titanite-type CaGe2O5 (C2/c); HSE06+BSE; n_BSE(589 nm): 1.953
Mg3PBrI2 (Pm); r2SCAN (remark: without LO-TO splitting); highest optical phonon frequency at Γ: 416 cm^-1